First-principles data

formula, symmetry, system, functional, remark, result
hexagonal lanthanum oxide, P-3m1, "carbon-on-oxygen substitution, N↑ − N↓ equivalent to 0 μB at q = +6 and 1 μB at q = +5, higher-lying local minimum at q = +6", HSE, one charge is never the lowest (negative U); an unsure charge correction, mass-weighted displacement ΔQ between the charge states (+6/+5) 3.23 amu^½ Å; largest displacement of an atom between the charge states (+6/+5) 0.38 Å
wurtzite AlN, P63mc, "Be on Al's site, net spin 1 μB at charge 0 and 0 μB at charge -1", HISS, -, mass-weighted displacement ΔQ between the charge states (0/-1) 2.18 amu^½ Å; largest displacement of an atom between the charge states (0/-1) 0.48 Å
C on Si's site near the interface of SiO2 on 4H-SiC(1-100), -, "0.3 Å into the 4H-SiC from interface 2, at a site bonded to 3 C + 1 O", HSE, one site in one model; includes a wider rearrangement of the stack; this method missed its lab check; includes rebonding, mass-weighted displacement ΔQ between the charge states (+2/0) 16.6 amu^½ Å
H interstitial near the HfO2/GaN(0001) interface, -, "0.1 Å from interface 2 toward the GaN bulk, N-polar GaN(000-1) in contact with HfO2, +1 charge state bonded to 1 N, -1 charge state bonded to 2 Hf", HSE, one site in one model; this method missed its lab check; includes rebonding, mass-weighted displacement ΔQ between the charge states (+1/-1) 16.7 amu^½ Å
alpha-quartz silica, -, "carbon-on-oxygen substitution complexed with an arsenic-on-silicon substitution, N↑ − N↓ equivalent to 0 μB at q = -1 and 1 μB at q = -2, higher-lying local minimum at q = -1", DD-r²SCAN, it has rearranged away from the named sites; one charge is never the lowest (negative U); the pair isn't bound at some charges, mass-weighted displacement ΔQ between the charge states (-1/-2) 5.49 amu^½ Å; largest displacement of an atom between the charge states (-1/-2) 0.47 Å
HZO, Pc, "rhodium-on-hafnium substitution, spin state with total moment 2 μB for defect charge +1 and 1 μB for defect charge 0", r²SCAN, -, mass-weighted displacement ΔQ between the charge states (+1/0) 2.33 amu^½ Å; largest displacement of an atom between the charge states (+1/0) 0.19 Å
an O vacancy near the interface of Al2O3 on As-terminated In0.5Ga0.5As(001), -, "1.3 Å into the amorphous Al2O3 from interface 2, the lower As-terminated (001) face of In0.5Ga0.5As against Al2O3, at a site bonded to 3 Al", HSE, one site in one model; one charge is only metastable; includes a wider rearrangement of the stack; not converged with the cell's size; this method missed its lab check; includes rebonding, mass-weighted displacement ΔQ between the charge states (+1/0) 13.8 amu^½ Å
monoclinic gallium oxide, -, "gallium vacancy defect complexed with a hafnium-on-gallium substitution, Ga sites with 4 O ligands, mean bond length 1.84 Å, and 4 O ligands, mean bond length 1.84 Å, net spin moment 1 μB when the charge is -1 and 0 μB when it is -2, metastable geometry at charge -1", DD-r²SCAN, it has rearranged away from the named sites; one charge is never the lowest (negative U), mass-weighted displacement ΔQ between the charge states (-1/-2) 2.71 amu^½ Å; largest displacement of an atom between the charge states (-1/-2) 0.15 Å
wurtzite BeO, P63mc, "vacancy of Be, net spin 3 μB at charge +1 and 2 μB at charge 0", DD-r²SCAN, -, mass-weighted displacement ΔQ between the charge states (+1/0) 1.04 amu^½ Å; largest displacement of an atom between the charge states (+1/0) 0.16 Å
an O vacancy near the interface of amorphous SiO2 on monolayer MoS2, -, "2.7 Å into the amorphous SiO2 from interface 1, at a site bonded to 2 Si", HSE06+D3(BJ), one site in one model; not converged with the cell's size; this method missed its lab check; includes rebonding, mass-weighted displacement ΔQ between the charge states (+2/0) 20.6 amu^½ Å
diamond cubic Si, Fd-3m, "Se on Si's site next to Sn on Si's site, net spin 1 μB at charge +1 and 0 μB at charge 0", DD-r²SCAN, -, mass-weighted displacement ΔQ between the charge states (+1/0) 0.37 amu^½ Å; largest displacement of an atom between the charge states (+1/0) 0.02 Å
β-silicon nitride, -, "nitrogen vacancy defect complexed with a phosphorus-on-silicon substitution, on N bonded to 3 Si at 1.74 Å on average, magnetization 0 μB per cell at charge -2 and 1 μB per cell at charge -3", DD-r²SCAN, it has rearranged away from the named sites, mass-weighted displacement ΔQ between the charge states (-2/-3) 4.48 amu^½ Å; largest displacement of an atom between the charge states (-2/-3) 0.59 Å
magnesium oxide, Fm-3m, "rhodium-on-magnesium substitution, spin state with total moment 1 μB for defect charge 0 and 2 μB for defect charge -1", HISS, -, mass-weighted displacement ΔQ between the charge states (0/-1) 1.60 amu^½ Å; largest displacement of an atom between the charge states (0/-1) 0.16 Å
3C-silicon carbide, F-43m, "silicon antisite on the carbon site, spin state with total moment 1 μB for defect charge +1 and 0 μB for defect charge 0", r²SCAN, -, mass-weighted displacement ΔQ between the charge states (+1/0) 0.57 amu^½ Å; largest displacement of an atom between the charge states (+1/0) 0.04 Å
tetragonal germanium dioxide, -, "ruthenium-on-germanium substitution, spin state with total moment 2 μB for defect charge 0 and 1 μB for defect charge -1", HISS, -, mass-weighted displacement ΔQ between the charge states (0/-1) 0.82 amu^½ Å; largest displacement of an atom between the charge states (0/-1) 0.05 Å
monoclinic hafnium oxide, P2_1/c, "oxygen vacancy defect complexed with a barium-on-hafnium substitution, on O bonded to 3 Hf at 2.08 Å on average, magnetization 1 μB per cell at charge -1 and 0 μB per cell at charge -2", DD-r²SCAN, -, mass-weighted displacement ΔQ between the charge states (-1/-2) 3.02 amu^½ Å; largest displacement of an atom between the charge states (-1/-2) 0.16 Å
rutile titanium dioxide, -, "zinc-on-titanium substitution, spin state with total moment 1 μB for defect charge -1 and 0 μB for defect charge -2", HSE, one charge is never the lowest (negative U); depends on the cell's size, mass-weighted displacement ΔQ between the charge states (-1/-2) 3.45 amu^½ Å; largest displacement of an atom between the charge states (-1/-2) 0.27 Å
C-type yttrium oxide, -, "iron-on-yttrium substitution, on Y bonded to 6 O at 2.28 Å on average, magnetization 4 μB per cell at charge +1 and 5 μB per cell at charge 0", r²SCAN, -, mass-weighted displacement ΔQ between the charge states (+1/0) 2.46 amu^½ Å; largest displacement of an atom between the charge states (+1/0) 0.21 Å
wurtzite GaN, P63mc, "Be on Ga's site next to Zn on Ga's site, net spin 0 μB at charge 0 and 1 μB at charge -1", HISS, one charge is never the lowest (negative U), mass-weighted displacement ΔQ between the charge states (0/-1) 5.38 amu^½ Å; largest displacement of an atom between the charge states (0/-1) 0.75 Å
O interstitial near the o-Hf0.5Zr0.5O2(100)/a-Al2O3 interface, -, "0.6 Å into the orthorhombic Hf0.5Zr0.5O2 from interface 1, bonded to 1 Hf + 1 O + 1 Zr at charge 0, bonded to 2 Al + 1 Hf + 1 Zr at charge -2", HSE, one site in one model; a metastable level; the defect moves or rebonds away from this site; this method missed its lab check; includes rebonding, mass-weighted displacement ΔQ between the charge states (0/-1) 11.2 amu^½ Å
carbon, Fd-3m, "substitutional zirconium atom, spin state with total moment 1 μB for defect charge +1 and 0 μB for defect charge 0", HISS, -, mass-weighted displacement ΔQ between the charge states (+1/0) 0.81 amu^½ Å; largest displacement of an atom between the charge states (+1/0) 0.12 Å
an O vacancy near the interface of Al2O3 on Ge(001), -, "6.0 Å into the amorphous Al2O3 from interface 2, the lower (001) face of Ge against Al2O3, at a site bonded to 3 Al", HSE, one site in one model; one charge is only metastable; includes a wider rearrangement of the stack; not converged with the cell's size; a lower structure may be missing; this method missed its lab check; includes rebonding, mass-weighted displacement ΔQ between the charge states (+2/+1) 10.0 amu^½ Å
hafnon (hafnium silicate), -, "nitrogen-on-oxygen substitution, N↑ − N↓ equivalent to 1 μB at q = +2 and 0 μB at q = +1, higher-lying local minimum at q = +2", DD-r²SCAN, one charge is never the lowest (negative U); the same atoms are lower as another defect; the spin is unsure, mass-weighted displacement ΔQ between the charge states (+2/+1) 2.63 amu^½ Å; largest displacement of an atom between the charge states (+2/+1) 0.22 Å
Ga_Hf defect near the interface between amorphous HfO2 and the amorphous In3GaZn2O8 beneath it, -, "d = 2.0 Å from interface 2 into a-HfO2, local coordination 7 × O", HSE, one site in one model; a metastable level; involves a charge at which the stack's own anions bond to each other; this method missed its lab check; includes rebonding, mass-weighted displacement ΔQ between the charge states (+1/0) 15.5 amu^½ Å
zinc-blende cadmium telluride, -, "interstitial tellurium, spin state with total moment 1 μB for defect charge +1 and 0 μB for defect charge 0", DD-r²SCAN, -, mass-weighted displacement ΔQ between the charge states (+1/0) 8.52 amu^½ Å; largest displacement of an atom between the charge states (+1/0) 0.29 Å
monoclinic zirconia, P2_1/c, "interstitial oxygen, spin state with total moment 0 μB for defect charge 0 and 1 μB for defect charge -1", HSE, one charge is never the lowest (negative U), mass-weighted displacement ΔQ between the charge states (0/-1) 5.66 amu^½ Å; largest displacement of an atom between the charge states (0/-1) 0.98 Å
zinc-blende GaAs, F-43m, "C on As's site next to a vacancy of Ga, net spin 0 μB at charge 0 and 1 μB at charge -1, in a metastable form at charge -1", DD-r²SCAN, the same atoms are lower as another defect; the pair isn't bound at some charges, mass-weighted displacement ΔQ between the charge states (0/-1) 5.41 amu^½ Å; largest displacement of an atom between the charge states (0/-1) 0.59 Å
wurtzite zinc oxide, P6_3mc, "hydrogen at an interstitial site complexed with an indium-on-zinc substitution, N↑ − N↓ equivalent to 1 μB at q = +1 and 0 μB at q = 0, higher-lying local minimum at q = +1", DD-r²SCAN, one charge is never the lowest (negative U); the pair isn't bound at some charges, mass-weighted displacement ΔQ between the charge states (+1/0) 2.74 amu^½ Å; largest displacement of an atom between the charge states (+1/0) 0.29 Å
sapphire (alumina), -, "tantalum-on-aluminum substitution, spin state with total moment 0 μB for defect charge +2 and 1 μB for defect charge +1", DD-r²SCAN, -, mass-weighted displacement ΔQ between the charge states (+2/+1) 1.21 amu^½ Å; largest displacement of an atom between the charge states (+2/+1) 0.11 Å
IGZO, P2/m, "gallium vacancy defect complexed with a hafnium-on-indium substitution, ordered-cation cell, In site, coordination number 6 (O), d_avg = 2.19 Å, M = 1 μB (q = -1), M = 0 μB (q = -2)", r²SCAN, -, mass-weighted displacement ΔQ between the charge states (-1/-2) 1.92 amu^½ Å; largest displacement of an atom between the charge states (-1/-2) 0.17 Å
"dangling bond on an In atom bonded to two P and one O, close to the interface of In-terminated InP(001) with HfO2", -, "in the InP layer, 1.0 Å from its lower cation-terminated (001) boundary with HfO2 (interface 2)", HSE, one site in one model; one charge is only metastable; the carrier is trapped on other atoms nearby; this method failed its lab check on Si and SiC; includes rebonding, mass-weighted displacement ΔQ between the charge states (+1/-1) 13.5 amu^½ Å
Al_Ga defect near the interface between amorphous Al2O3 and the amorphous InGaZnO4 beneath it, -, "d = 2.2 Å from interface 1 into a-InGaZnO4, local coordination 5 × O", HSE, one site in one model; includes a wider rearrangement of the stack; involves a charge at which the stack's own anions bond to each other; this method missed its lab check; includes rebonding, mass-weighted displacement ΔQ between the charge states (+2/0) 15.7 amu^½ Å